Calculated properties

| compound | case | functional | remark | shortest chlorine–copper distance, from the molecule to the surface [Å] | closest approach of the molecule's Hf to any inhibitor O atom [Å] | vertical distance of the precursor's Hf above the undisturbed layer's highest heavy atom [Å] | total Bader charge of the adsorbed molecule [e] |
|---|---|---|---|---|---|---|---|
| clean Cu(111) | trichloro(cyclopentadienyl)hafnium adsorbed on a full inhibitor layer of acetylacetone (enol) (bound by Hacac → C5H7O2* + ½ H2; 2.7 per nm²), 1.48 nm² supercell | r2SCAN+rVV10 | it binds more strongly between the inhibitors; the inhibitors move aside, over an unknown barrier | 2.36 | 2.04 | -0.3 | -0.12 |